Relaxed structures from a DFT study of Si on As's site at the perfect screw dislocation in GaAs (F-43m)

They can include metastable forms and reference structures, such as a clean host or a free molecule. Learned potentials proposed many of the starting structures, and made any amorphous part.

The defect in the dipole's cell (As287Ga288Si, charge -1), relaxed in r2SCAN:
576
Lattice="21.2493 -19.6576 2.0034 20.655 19.6576 -2.0062 0 0 16.0337" pbc="T T T"
Ga 30.106 10.233 -0.972
As 27.775 9.465 -0.755
Ga 13.84 6.896 -0.675
As 13.841 9.346 -0.742
As 25.467 6.179 -0.562
Ga 16.153 10.186 -0.594
Ga 23.124 10.261 -0.567
As 16.147 12.638 -0.558
Ga 25.428 13.558 -0.592
As 18.512 6.124 -0.502
Ga 20.822 6.965 -0.486
As 20.81 9.42 -0.528
As 23.114 12.718 -0.506
Ga 18.454 13.476 -0.472
Ga 18.542 3.672 -0.359
As 18.437 15.93 -0.325
Ga 20.734 16.782 -0.295
Ga 40.726 0.399 0.026
As 20.661 19.232 -0.03
Ga 5.787 0.485 0.111
Ga 30.005 0.542 0.296
As 25.699 -3.657 0.382
Ga 14.122 -2.953 0.381
As 5.687 2.924 0.384
Ga 35.975 3.603 0.436
Ga 28.024 -2.829 0.477
As 33.67 2.728 0.606
Ga 8.003 3.7 0.618
As 11.852 -3.881 0.692
As 8.009 6.165 0.731
As 30.411 -6.951 0.831
Ga 11.81 -6.297 0.772
Ga 31.287 6.953 0.907
As 10.337 9.407 0.98
As 31.29 9.412 0.983
As 9.459 -6.969 1.119
Ga 10.329 6.949 1.062
Ga 32.701 -6.055 1.211
As 28.941 6.25 1.217
Ga 12.67 10.185 1.218
Si 32.689 -3.648 1.297
As 12.728 2.787 1.331
Ga 28.955 3.826 1.294
Ga 26.615 10.28 1.293
As 15.018 6.093 1.376
Ga 24.304 6.997 1.449
As 17.323 9.38 1.427
As 24.296 9.453 1.421
As 26.616 12.742 1.364
Ga 14.968 13.459 1.433
Ga 7.039 -2.766 1.528
Ga 15.032 3.636 1.522
As 21.992 6.155 1.526
Ga 17.333 6.926 1.478
Ga 19.635 10.219 1.477
As 19.623 12.673 1.527
Ga 21.932 13.515 1.523
As 4.739 -3.639 1.585
Ga 34.956 -2.959 1.579
As 26.665 2.902 1.578
As 10.712 -0.566 1.659
As 19.713 2.85 1.682
Ga 22.016 3.698 1.666
As 21.899 15.968 1.681
As 34.9 -0.492 1.911
Ga 12.946 0.372 1.917
Ga 26.615 0.431 1.896
As 17.504 -0.453 2.023
As 24.343 -0.399 1.982
Ga 2.281 0.439 2.004
Ga 19.798 0.403 1.969
Ga 37.207 0.375 2.007
As 6.957 -0.33 2.095
As 20.006 -16.807 2.294
Ga 22.307 -15.953 2.308
As 22.194 -3.693 2.285
Ga 17.57 -2.904 2.273
Ga 24.499 -2.841 2.321
As 22.282 -13.499 2.444
As 19.919 -6.989 2.44
Ga 22.23 -6.145 2.443
As 15.268 -3.751 2.402
As 37.171 2.818 2.391
Ga 4.533 3.733 2.406
Ga 17.622 -12.745 2.493
Ga 24.593 -12.661 2.516
As 17.617 -10.286 2.543
As 24.59 -10.204 2.545
Ga 19.93 -9.445 2.491
Ga 15.278 -6.205 2.538
As 15.307 -13.586 2.592
As 26.909 -6.905 2.601
As 29.272 -3.623 2.605
Ga 10.611 -2.912 2.612
Ga 26.904 -9.357 2.675
As 9.176 3.016 2.72
Ga 32.479 3.632 2.742
Ga 12.964 -9.477 2.76
As 12.968 -7.027 2.773
Ga 29.241 -6.087 2.765
As 32.476 6.1 2.837
Ga 30.043 0.595 2.904
Ga 30.111 10.248 3.04
Ga 9.075 0.611 3.066
As 11.524 6.112 3.136
As 33.916 -7.034 3.19
Ga 8.288 -6.099 3.188
Ga 11.525 3.646 3.229
Ga 31.626 -2.897 3.302
As 30.131 3.004 3.251
Ga 13.844 6.92 3.34
Ga 27.782 7.008 3.276
As 13.834 9.377 3.272
As 27.783 9.465 3.27
As 8.314 -3.628 3.361
As 25.468 6.186 3.448
Ga 16.152 10.194 3.415
Ga 23.121 10.253 3.442
As 16.143 12.649 3.448
Ga 25.425 13.549 3.408
As 18.505 6.113 3.505
Ga 20.817 6.957 3.52
As 20.808 9.413 3.479
As 23.113 12.708 3.499
Ga 18.452 13.485 3.539
As 36.218 -3.744 3.554
Ga 3.542 -2.833 3.649
As 16.219 2.811 3.586
Ga 25.493 3.729 3.565
Ga 38.511 -2.91 3.698
As 23.187 2.886 3.689
Ga 18.531 3.657 3.65
As 18.427 15.94 3.687
Ga 20.725 16.79 3.719
As 38.454 -0.455 3.947
As 27.915 -0.339 3.876
As 3.386 -0.393 3.991
As 20.961 -0.424 3.997
Ga 16.265 0.373 3.966
Ga 23.241 0.436 3.967
Ga 33.897 0.36 4.048
Ga 40.743 0.401 4.002
As 20.636 19.24 3.995
As 13.937 -0.481 4.069
Ga 5.653 0.442 4.075
As 23.48 -16.77 4.287
Ga 18.823 -15.997 4.33
As 18.736 -3.727 4.292
Ga 21.037 -2.874 4.261
As 31.668 -0.585 4.32
Ga 18.76 -6.18 4.439
As 25.685 -3.639 4.391
Ga 14.077 -2.925 4.388
Ga 27.994 -2.78 4.433
As 5.709 2.91 4.394
As 18.8 -13.54 4.475
As 25.762 -13.471 4.526
Ga 21.111 -12.696 4.457
As 21.103 -10.24 4.497
Ga 23.418 -9.398 4.532
As 16.451 -7.021 4.528
As 23.409 -6.942 4.473
Ga 35.981 3.631 4.457
Ga 14.143 -12.764 4.643
Ga 16.455 -9.477 4.564
Ga 25.726 -6.098 4.559
As 33.679 2.78 4.646
Ga 28.076 -12.648 4.697
As 14.144 -10.311 4.713
As 28.078 -10.197 4.702
As 11.744 -3.661 4.678
Ga 7.997 3.838 4.679
As 30.416 -6.958 4.841
Ga 11.758 -6.146 4.773
As 7.988 6.259 4.755
Ga 30.405 -9.409 4.93
Ga 31.283 6.936 4.907
As 10.34 9.419 4.991
As 31.287 9.399 4.985
As 9.45 -6.945 5.136
Ga 10.335 6.963 5.069
Ga 32.774 -6.286 5.191
As 28.962 6.16 5.237
As 32.798 -3.872 5.28
Ga 12.668 10.19 5.255
Ga 26.604 10.289 5.298
As 12.722 2.736 5.369
Ga 28.961 3.691 5.35
As 15.015 6.072 5.382
As 17.325 9.375 5.431
As 24.293 9.448 5.431
As 26.6 12.741 5.375
Ga 7.06 -2.808 5.501
Ga 15.031 3.609 5.539
As 21.987 6.155 5.534
Ga 17.33 6.917 5.486
Ga 24.299 6.991 5.46
Ga 19.638 10.216 5.483
As 19.63 12.673 5.53
Ga 14.981 13.447 5.453
Ga 21.941 13.519 5.528
As 4.746 -3.655 5.584
Ga 35.07 -2.968 5.583
As 26.644 2.919 5.587
Ga 9.041 0.559 5.673
As 19.712 2.85 5.687
Ga 22.016 3.701 5.67
As 21.913 15.975 5.681
As 35.136 -0.512 5.932
Ga 19.781 0.4 5.946
Ga 26.747 0.476 5.858
As 17.498 -0.461 5.97
As 6.833 -0.387 6.025
As 24.439 -0.381 5.986
Ga 37.374 0.371 6.017
Ga 12.851 0.332 6.132
Ga 2.275 0.439 6.05
As 20.006 -16.808 6.296
Ga 22.307 -15.959 6.31
As 22.206 -3.682 6.303
Ga 17.56 -2.909 6.268
Ga 24.511 -2.825 6.341
As 15.26 -3.761 6.383
As 37.194 2.809 6.39
Ga 4.53 3.732 6.388
As 22.286 -13.503 6.45
Ga 17.628 -12.734 6.504
Ga 24.597 -12.66 6.525
Ga 19.935 -9.437 6.503
As 19.926 -6.981 6.454
Ga 15.275 -6.214 6.533
Ga 22.239 -6.138 6.455
As 15.315 -13.568 6.613
As 17.622 -10.276 6.557
As 24.589 -10.206 6.552
As 26.902 -6.925 6.603
As 29.226 -3.65 6.583
Ga 12.959 -9.483 6.733
Ga 26.909 -9.381 6.678
As 12.958 -7.027 6.72
As 9.171 2.872 6.652
Ga 29.227 -6.106 6.773
Ga 10.609 -3.013 6.825
Ga 32.436 3.637 6.782
As 31.648 -0.59 6.911
As 32.459 6.104 6.852
Ga 30.106 10.232 7.045
As 10.696 -0.588 7.083
As 11.509 6.106 7.139
Ga 8.267 -6.106 7.209
Ga 31.569 -3.017 7.167
Ga 11.48 3.644 7.204
Ga 27.774 7.017 7.25
As 33.913 -7.017 7.27
As 30.125 2.868 7.335
Ga 13.841 6.893 7.343
As 13.844 9.345 7.275
As 27.775 9.465 7.262
As 8.272 -3.649 7.401
Ga 16.157 10.18 7.423
Ga 23.125 10.26 7.45
Ga 25.43 13.558 7.424
As 18.513 6.123 7.514
As 25.467 6.179 7.454
Ga 20.824 6.964 7.531
As 20.812 9.419 7.489
As 16.154 12.634 7.459
As 23.115 12.717 7.51
Ga 18.462 13.474 7.546
As 36.215 -3.758 7.605
Ga 3.56 -2.825 7.65
As 16.244 2.816 7.603
Ga 25.487 3.723 7.601
Ga 38.511 -2.911 7.721
As 23.178 2.886 7.695
Ga 18.543 3.671 7.658
As 18.44 15.928 7.693
Ga 20.738 16.782 7.722
Ga 33.803 0.319 7.857
Ga 23.232 0.435 7.941
As 38.45 -0.462 8.019
As 3.486 -0.381 8.004
As 20.934 -0.42 7.991
As 27.786 -0.392 7.962
Ga 16.429 0.38 7.971
Ga 40.729 0.4 8.042
As 20.662 19.232 7.987
As 14.187 -0.503 8.056
Ga 5.789 0.485 8.128
As 23.473 -16.767 8.3
Ga 18.834 -15.991 8.338
As 18.72 -3.72 8.298
Ga 21.022 -2.869 8.266
Ga 29.995 0.55 8.322
Ga 18.75 -6.176 8.447
As 25.7 -3.656 8.402
Ga 14.121 -2.954 8.398
As 5.688 2.925 8.401
Ga 35.977 3.604 8.449
As 18.807 -13.538 8.482
As 25.764 -13.47 8.538
Ga 21.117 -12.696 8.463
As 21.107 -10.241 8.505
Ga 23.421 -9.401 8.542
As 16.438 -7.014 8.538
As 23.411 -6.946 8.483
Ga 28.02 -2.815 8.488
Ga 16.444 -9.472 8.574
Ga 25.729 -6.11 8.569
As 33.671 2.73 8.622
Ga 8.004 3.7 8.635
Ga 14.129 -12.749 8.655
Ga 28.072 -12.626 8.741
As 14.123 -10.284 8.722
As 28.078 -10.178 8.729
As 11.852 -3.881 8.709
As 8.01 6.165 8.749
Ga 11.81 -6.297 8.789
Ga 30.413 -9.403 8.946
As 30.406 -6.941 8.853
Ga 31.287 6.953 8.923
As 10.336 9.406 9.001
As 31.29 9.413 9
As 9.459 -6.969 9.136
Ga 10.331 6.946 9.08
Ga 32.716 -6.14 9.221
As 28.941 6.253 9.233
Ga 12.668 10.18 9.231
As 32.696 -3.656 9.319
As 12.728 2.786 9.347
Ga 28.954 3.829 9.31
Ga 26.616 10.279 9.309
As 15.019 6.091 9.394
As 17.325 9.378 9.445
As 24.297 9.453 9.438
As 26.616 12.742 9.38
Ga 14.98 13.449 9.45
Ga 7.041 -2.766 9.544
Ga 15.033 3.635 9.539
As 21.993 6.154 9.543
Ga 17.334 6.923 9.494
Ga 24.305 6.996 9.466
Ga 19.637 10.217 9.494
As 19.626 12.671 9.544
Ga 21.934 13.513 9.539
As 4.741 -3.639 9.601
Ga 35.032 -2.93 9.603
As 26.665 2.903 9.596
As 10.712 -0.566 9.676
As 19.713 2.85 9.699
Ga 22.017 3.698 9.684
As 21.903 15.966 9.696
As 34.89 -0.484 9.924
Ga 12.946 0.371 9.934
Ga 26.612 0.432 9.916
As 17.504 -0.453 10.041
As 24.341 -0.399 9.999
Ga 2.282 0.438 10.021
Ga 19.798 0.403 9.987
Ga 37.214 0.369 10.024
As 6.958 -0.331 10.112
As 20.006 -16.807 10.31
Ga 22.308 -15.952 10.324
As 22.195 -3.692 10.302
Ga 17.569 -2.904 10.291
Ga 24.5 -2.84 10.341
As 15.268 -3.751 10.42
As 37.167 2.812 10.406
Ga 4.532 3.733 10.423
As 22.283 -13.498 10.461
Ga 17.622 -12.745 10.509
Ga 24.595 -12.659 10.533
Ga 19.931 -9.445 10.508
As 19.92 -6.988 10.457
Ga 22.231 -6.145 10.46
As 15.307 -13.586 10.609
As 17.617 -10.286 10.559
As 24.593 -10.201 10.562
As 26.913 -6.901 10.621
Ga 15.278 -6.205 10.555
As 29.269 -3.623 10.629
Ga 10.611 -2.912 10.629
Ga 26.908 -9.356 10.695
As 9.176 3.015 10.737
Ga 12.964 -9.477 10.777
As 12.967 -7.027 10.79
Ga 29.248 -6.092 10.804
Ga 32.477 3.633 10.761
Ga 30.029 0.604 10.919
As 32.475 6.101 10.854
Ga 9.076 0.611 11.083
Ga 30.111 10.248 11.056
As 33.917 -7.028 11.223
Ga 8.288 -6.099 11.205
Ga 11.525 3.645 11.246
As 11.523 6.111 11.153
As 30.128 3.01 11.27
Ga 27.782 7.009 11.293
As 13.831 9.381 11.289
As 27.783 9.465 11.287
As 8.315 -3.628 11.378
Ga 31.572 -2.907 11.389
Ga 13.842 6.922 11.354
Ga 16.151 10.192 11.43
Ga 25.425 13.549 11.425
As 18.505 6.113 11.523
As 25.468 6.186 11.465
Ga 20.817 6.957 11.537
As 20.808 9.412 11.497
Ga 23.121 10.252 11.459
As 16.142 12.646 11.469
As 23.113 12.708 11.517
As 36.218 -3.755 11.59
As 16.219 2.811 11.603
Ga 25.492 3.729 11.584
Ga 18.452 13.483 11.555
Ga 38.518 -2.91 11.715
Ga 3.545 -2.833 11.664
As 23.187 2.886 11.706
Ga 18.531 3.657 11.667
As 18.432 15.937 11.702
Ga 20.728 16.788 11.732
As 27.912 -0.341 11.896
As 38.453 -0.457 11.967
As 3.387 -0.394 12.008
As 20.961 -0.424 12.015
Ga 16.265 0.373 11.984
Ga 23.241 0.436 11.986
Ga 40.744 0.399 12.019
As 20.636 19.238 12.012
As 13.937 -0.481 12.086
Ga 5.653 0.441 12.092
Ga 33.899 0.363 12.077
As 23.48 -16.77 12.304
Ga 18.822 -16.002 12.346
As 18.736 -3.727 12.308
Ga 21.037 -2.874 12.278
As 31.663 -0.559 12.333
As 25.692 -3.639 12.405
Ga 14.077 -2.925 12.405
As 5.709 2.909 12.41
As 18.798 -13.544 12.491
As 25.761 -13.472 12.544
Ga 21.11 -12.698 12.474
As 21.103 -10.241 12.514
Ga 23.418 -9.399 12.549
As 16.451 -7.022 12.544
As 23.409 -6.942 12.489
Ga 18.76 -6.181 12.456
Ga 28.003 -2.78 12.48
Ga 35.982 3.63 12.476
Ga 16.455 -9.477 12.581
Ga 25.727 -6.098 12.58
Ga 14.143 -12.764 12.66
Ga 28.075 -12.649 12.715
As 14.144 -10.311 12.729
As 28.077 -10.198 12.721
As 11.743 -3.661 12.695
As 33.679 2.782 12.663
Ga 7.997 3.837 12.695
Ga 11.758 -6.146 12.79
As 7.987 6.257 12.773
As 30.415 -6.961 12.872
Ga 31.282 6.937 12.924
Ga 30.404 -9.413 12.954
As 10.338 9.416 13.011
As 31.287 9.4 13.002
Ga 10.334 6.962 13.086
As 9.45 -6.945 13.153
Ga 32.771 -6.284 13.23
As 32.787 -3.871 13.313
As 28.961 6.162 13.255
Ga 12.665 10.199 13.272
Ga 26.603 10.289 13.316
As 12.721 2.737 13.386
Ga 28.959 3.693 13.371
As 15.013 6.075 13.398
As 17.322 9.377 13.449
As 24.292 9.448 13.448
As 26.599 12.741 13.392
Ga 7.06 -2.809 13.518
Ga 17.328 6.919 13.502
Ga 24.298 6.991 13.477
Ga 19.636 10.217 13.5
As 19.628 12.674 13.548
Ga 14.967 13.454 13.469
Ga 21.938 13.519 13.545
As 4.747 -3.655 13.601
Ga 35.066 -2.97 13.619
As 26.643 2.918 13.605
Ga 15.03 3.611 13.554
As 21.987 6.156 13.551
Ga 9.04 0.558 13.69
As 19.712 2.85 13.704
Ga 22.016 3.702 13.687
As 21.912 15.975 13.698
Ga 26.751 0.476 13.882
As 17.498 -0.461 13.987
As 35.135 -0.514 13.956
As 6.832 -0.388 14.042
As 24.441 -0.382 14.003
Ga 19.781 0.4 13.963
Ga 37.374 0.369 14.039
Ga 12.851 0.332 14.149
Ga 2.274 0.438 14.066
As 20.005 -16.81 14.314
Ga 22.306 -15.961 14.327
As 22.208 -3.683 14.318
Ga 17.56 -2.909 14.284
As 15.26 -3.76 14.4
Ga 24.515 -2.827 14.356
As 37.193 2.807 14.409
Ga 4.527 3.729 14.404
As 22.284 -13.505 14.467
Ga 17.627 -12.735 14.521
Ga 24.595 -12.662 14.542
Ga 19.935 -9.438 14.519
As 19.926 -6.982 14.471
Ga 15.275 -6.214 14.55
Ga 22.238 -6.138 14.472
As 15.314 -13.569 14.63
As 17.621 -10.277 14.573
As 24.587 -10.208 14.569
As 26.9 -6.926 14.621
As 29.238 -3.644 14.601
Ga 26.906 -9.382 14.697
As 12.958 -7.027 14.737
As 9.17 2.872 14.669
Ga 12.959 -9.483 14.75
Ga 29.223 -6.102 14.804
Ga 10.609 -3.013 14.842
Ga 32.433 3.638 14.805
As 31.649 -0.614 14.917
As 32.459 6.105 14.869
As 10.696 -0.588 15.1
Ga 8.267 -6.106 15.226
Ga 11.479 3.645 15.221
As 11.508 6.106 15.156
As 33.898 -7.016 15.309
Ga 31.585 -3.041 15.258
Ga 27.774 7.018 15.268
As 8.271 -3.649 15.419
As 30.124 2.865 15.352
As 36.221 -3.755 15.631
As 16.243 2.817 15.619
Ga 25.486 3.723 15.618
Ga 38.51 -2.914 15.732
Ga 3.559 -2.826 15.666
As 23.178 2.886 15.712
Ga 33.795 0.309 15.885
As 38.449 -0.464 16.039
As 3.485 -0.381 16.02
As 20.934 -0.42 16.007
As 27.791 -0.4 15.982
Ga 16.428 0.381 15.987
Ga 23.233 0.434 15.958
As 14.187 -0.503 16.073
As 23.471 -16.769 16.316
As 18.721 -3.72 16.314
Ga 21.024 -2.87 16.281
Ga 18.833 -15.992 16.356
As 18.806 -13.539 16.499
Ga 21.115 -12.697 16.48
As 21.105 -10.243 16.521
As 23.408 -6.948 16.499
Ga 18.75 -6.176 16.463
As 25.761 -13.474 16.555
Ga 16.444 -9.472 16.591
Ga 23.418 -9.402 16.559
As 16.438 -7.014 16.554
Ga 25.724 -6.111 16.585
Ga 14.129 -12.749 16.673
As 14.123 -10.284 16.738
As 28.072 -10.185 16.745
Ga 28.067 -12.63 16.758
Ga 30.402 -9.401 16.961
